Computed values

C substituting for Si at the coincidence interface of Si-terminated CoSi2(111) with bcc Ta(110), one solute atom per 1.22 nm², matched at 5:8 surface cells, rotated by 24.7°, Ta strained by 0.5% and -1.5% by PBEsol (remark: not checked against measurements; an idealized interface, with no sites tried inside the Ta) -> solute binding energy at the most stable site relative to a substitutional site in bulk CoSi2, negative if bound -1.96 eV
theta-Al2O3 in C2/m, No. 12, vacancy-Mg pair (V_{O}–Mg_{Al}), charge 0, spin 1/2, on the O site with 3 Al at a mean 1.83 Å and the Al site with 6 O at a mean 1.93 Å, about C1 symmetry, nucleus: Al with 3 O at 1.74 to 1.78 Å, with the most spin by r²SCAN on HSE06 geometries (remark: this charge is never the stable one; the isotropic part lacks core polarization) -> ²⁷Al isotropic hyperfine coupling constant 545 MHz, ²⁷Al anisotropic hyperfine constant b (A∥ = a + 2b) 30.9 MHz
SiH2Cl2* → SiHCl2* + H* on Ru/Si-terminated CsCl-type RuSi(110) with 14.4 Si/nm² preadsorbed, simulation cell of 0.97 nm² in the surface plane by harmonic transition-state theory on rev-vdW-DF2 (remark: this method missed its lab check on clean surfaces' barriers; the surface itself rearranges) -> log10 of the reverse reaction rate per site in s⁻¹ at unit coverages and 300 °C 3.0
β-Si3N4(0001) with 6.0 NH2 and 6.0 NH per nm², band of the Si-N stretch of NH2 bonded to Hf and Si (the higher in wavenumber of 2 such; 3 modes per cell) at the reacting site after the step N-H* + HfBr4 → N-HfBr3* + HBr, 1.5 nm² cell by rev-vdW-DF2 (remark: not checked against measurements; the product may have lower forms) -> infrared intensity I⊥ (per cell, field perpendicular to the surface plane) 100 km/mol
Al(N(CH3)2) adsorbed on Al/Rh-terminated RhAl(110) precovered with 15.8 Al per nm², simulation cell of 1.01 nm² in the surface plane by RPBE//rev-vdW-DF2 (remark: the same calculation in rev-vdW-DF2 missed its lab check on clean surfaces; the surface itself rearranges) -> ΔEf [Al(s), CH4(g), NH3(g), H2(g) reference] 1.99 eV, E_ads − E_ads(clean surface), positive if weaker 1.23 eV
ZnTe (zinc telluride) in F-43m, No. 216, tellurium divacancy (V_{Te}–V_{Te}), minimum-energy configuration at every charge state by r2SCAN (remark: not checked against measurements) -> relaxation volume in charge state 0 -24.5 Å^3, (dE_f/dε_∥)_min over orientations, (001) biaxial strain, tension positive, q = 0 43 meV/%, (dE_f/dε_∥)_max over orientations, (001) biaxial strain, tension positive, q = 0 124 meV/%, strain derivative of the defect formation energy for uniaxial stress along [110] (tensile strain positive), charge state 0, minimum over defect orientations 9 meV/%, maximum ∂E_form/∂ε over orientations, uniaxial tension along [110] with lateral relaxation, charge state 0 87 meV/%
WCl5 adsorbed on the clean C54 TiSi2(001) surface, molecularly adsorbed at 0.64 per nm² by r²SCAN+rVV10 (remark: not checked against measurements; the thin slab distorts; the surface is metastable, as it has a lower form; at best metastable, as a reacted form is lower in r2SCAN+rVV10) -> adsorption energy (negative if bound) -6.76 eV
diamond cubic Si in Fd-3m, Ga on Si's site, charge -1 by r²SCAN + T-matrix (remark: not checked against measurements) -> lowest frequency of resonant phonon scattering, identified from phase shifts, sharp or broad 3.3 THz
H-terminated Ge(111) (one H per surface Ge atom), etch step (*Ge)3Ge• + BCl3(g) → (*Ge)3GeCl + BCl2(g) (the dangling bond taking Cl from BCl3), periodic slab with a lateral area of 1.25 nm² by r²SCAN+rVV10 (remark: not checked against measurements) -> E(separated products) − E(separated reactants) 1.19 eV, E(adsorbed products) − E(separated reactants) 0.94 eV, E_des of the gaseous product 0.25 eV
substitutional gallium on an copper site in a-Cu50Ta50, averaged over sites by r2SCAN (remark: this method missed its lab check; a learned potential made the glass; only 2 sites gave a value; sites were chosen for an easy hop of the host's atom) -> Ea(vacancy hop) − Ea(Cu self-hop), from barrier difference minus vacancy binding -0.25 eV
Li-Si codoped zincblende GaN with 8.33% and 16.7% of the cations replaced, respectively, cell and ions relaxed to zero stress, single Ga36Si8Li4N48 SQS cell by HSE06 on r²SCAN+rVV10 geometries (remark: not checked against measurements) -> valence band offset relative to the wurtzite phase (anion-aligned) 0.44 eV, conduction-band offset relative to the wurtzite phase, aligned at the anions -0.18 eV
bare Mo(110), band of the rock of CH3 bonded to N (the 2nd highest in wavenumber of 4 such; one mode per cell) at the reacting site before the step NMe2* → NMe* + CH3* (earlier: NMe2 is adsorbed alone), 1.1 nm² cell by r²SCAN+rVV10 (remark: such values missed their lab check in r2SCAN+rVV10) -> band position (harmonic approximation) 1122 cm-1, harmonic vibrational frequency upon H-to-D isotopic substitution 913 cm-1
HCOOH* + F* → HCOO* + HF* step on the (100) surface of Ir by optB88-vdW//rev-vdW-DF2 (remark: the same calculation in rev-vdW-DF2 missed its lab check; a lower minimum lies just before the saddle; the top lies below the separated reactants or products) -> activation energy relative to the separately adsorbed reactants -0.02 eV
amorphous In-Ga-Zn oxide (In:Ga:Zn = 1:4:1), Ga atom (bonded to 4 O; 1.83 Å from the defect) at an O vacancy with one H 2.5 Å away (charge +1; as H on metal; the missing O was bonded to 3 Ga; the metals nearest to the vacant site are Ga at 1.8 Å, Ga at 2.2 Å, Ga at 2.3 Å, Zn at 2.8 Å and Ga at 3.1 Å) by HSE06 on r²SCAN geometries (remark: such values missed their lab check; a learned potential made the glass) -> C_Q (e²qQ/h) of ⁷¹Ga 17.8 MHz
4H-SiC in P63mc, Cl on C's site next to P on C's site, 4H polytype, charge -1, spin 1/2, on the hexagonal site of C and the quasi-cubic site of C, about C1 symmetry, nucleus: C with 4 Si at 1.87 to 1.89 Å, 4.42 Å from the atom with the most spin by DD-PBE0 on HSE06 geometries (remark: probably depends on the cell's size) -> ¹³C Fermi contact term a 22.0 MHz, b(¹³C) (where A∥ = a + 2b) 1.37 MHz, atomic spin population (Voronoi partitioning) 0.014 electrons
reaction Pt(CH3)2(CO)2* → Pt(CH2)(CH3)(CO)2* + H* on Si-terminated PtSi(011) (axes b < a < c) precovered with 2.5 H per nm², simulation cell of 1.58 nm² in the surface plane by harmonic transition-state theory on optB88-vdW//rev-vdW-DF2 (remark: the same calculation in rev-vdW-DF2 missed its lab check on clean surfaces' barriers; it may split as it lands; may be too fast, as any rise to the separated fragments isn't counted) -> log10 of the forward rate coefficient in s⁻¹ at 200 °C -1.5, log10 of the forward rate coefficient in s⁻¹ at 300 °C 1.0, log10 of the forward rate coefficient in s⁻¹ at 400 °C 2.7
a-InGaZnO (In:Ga:Zn = 1:1:4), O atom (bonded to 1 In and 3 Zn at 1.90 to 2.34 Å), melt-quench model no. 5, without defects by r²SCAN with semicore states (remark: such values missed their lab check; a learned potential made the glass; the sign means little, as η is near 1) -> ¹⁷O quadrupole coupling C_Q (eQV_zz/h) 3.79 MHz
gaseous Co(MeCp)(C4H6), name: (butadiene)(methylcyclopentadienyl)cobalt by binary-encounter-Bethe (BEB) theory on G0W0 levels//ωB97X-D3(BJ) (remark: not checked against measurements) -> total electron ionization cross section at 8 eV 0.151 Å², total electron ionization cross section at 10 eV 1.11 Å², total electron ionization cross section at 12 eV 2.37 Å², total electron ionization cross section at 15 eV 5.24 Å², total electron ionization cross section at 20 eV 11.2 Å², total electron ionization cross section at 30 eV 20.2 Å²
insertion reaction YCl3 + SiCl2 → Y(SiCl3)Cl2 in the gas phase by ωB97X-D3(BJ) (remark: a species has a lower isomer; the bond is only partly broken in the product) -> Y···Cl separation in the product after cleavage of this bond 2.61 Å, MBO of the broken Y–Cl bond in the product 0.56, length of the newly formed Y–Si bond in the product 2.80 Å, MBO(Y–Si) for the new bond in the product 0.58, length of the newly formed Si–Cl bond in the product 2.34 Å, MBO(Si–Cl) for the new bond in the product 0.66
an intermediate of the gas-phase ligand exchange PtF6 + SiH3N(CH3)2 → Pt(N(CH3)2)F5 + SiH3F, triplet, whose only reacting bonds are the old Pt-F and the new Si-F by ωB97M-V//ωB97X-D3(BJ) (remark: not checked against measurements; strong spin-orbit coupling is left out) -> ΔH_298 with respect to the isolated reactants -317.3 kJ/mol
HfZrO4 in Pc, C on O's site next to Sc on Hf's site, polar orthorhombic phase, Hf and Zr in alternate (001) planes, charge +2, spin 1/2, on the O site with 1 Hf and 2 Zr at a mean 2.11 Å, about C1 symmetry, nucleus: Zr with 6 O at 2.02 to 2.35 Å and 1 C at 2.22 Å, 2.22 Å from the atom with the most spin by DD-PBE0 on HSE06 geometries -> ⁹¹Zr nuclear quadrupole coupling constant (NQCC) 70.3 MHz, atomic spin population (Voronoi partitioning) 0.102 electrons
Al(CH3CH(CH2)CH3)2(CH2CHCH2)* → Al(CH3CH(CH2)CH3)2* + CH2CHCH2* on Al-terminated NiAl(100) by harmonic transition-state theory on rev-vdW-DF2 (remark: this method missed its lab check on barriers) -> log10 of the forward rate coefficient in s⁻¹ at 200 °C 9.9, log10 of the forward rate coefficient in s⁻¹ at 300 °C 10.5, log10 of the forward rate coefficient in s⁻¹ at 400 °C 10.8, log10 of the reverse reaction rate per site in s⁻¹ at unit coverages and 300 °C 5.7, log10 γ at 300 °C, γ = reaction probability per gas-surface collision 0.0
α-cristobalite SiO2(101) with 4.9 single silanols per nm², surface O atom (bonded to Si, and to Mn of the adsorbate; 0.2 Å below the adsorbate-free surface's top heavy atom) beside the adsorbed product of the step O-H* + Mn(MeCp)(CO)3 → O-Mn(CO)3* + MeCpH, coverage 0.61 per nm² by PBEsol ΔSCF on r²SCAN+rVV10 geometries (remark: its lab check passed, but had no case like this; the product may have lower forms) -> EB(O 1s) (adsorbate-free surface E_vac = 0, calibrated to one experimental line) 536.42 eV, ΔEB(O 1s) relative to the substrate line -1.52 eV
TiAlN2 (titanium aluminum nitride) in I4_1/amd, No. 141, Ga substituting for N, alloy with an ordered atomic arrangement by r2SCAN (remark: not checked against measurements) -> solution energy of Ga relative to bulk Ga and N2 9.81 eV